Within PBEsol, the (11-20) surface of Y2AuCuSi2 [P-6m2] (6.3 Å film) is found to have a work function of 4.3 eV.
A (010) slab of Ti₂CoNiSi₂ [Pmc2₁] (13.8 Å film) was studied in PBEsol, where its work function equals 3.8 eV.
Within r²SCAN+D3(BJ), a (112̄0) slab of AgIn₃ [P6̄m2] (9.7 Å film) (remark: doubtful: the cells may differ in a second way, such as a distortion that only some of them made, so their differences needn't come from the stated change) is found to have a work function of 4.0 eV.
A (100) slab of zircon-type EuCrO₄ (7.3 Å film) was studied in SOGGA, where its work function equals 4.6 eV.
A (100) slab of In₂Ga₂BAs₅ [I4̄m2] (5.9 Å film) was studied in PBEsol, where its work function equals 4.8 eV.
Within PBEsol, the (110) surface of TiMoN [I41md] (7.4 Å film) is found to have a work function of 3.6 eV.
Within PBEsol, a (110) slab of Y₅PdCu₄ [P4/mmm] (9.7 Å film) is found to have a work function of 3.3 eV.
Within r²SCAN+SOC, a (110) slab of cubic Rb₃Bi (15.8 Å film) (remark: doubtful) is found to have a work function of 2.3 eV.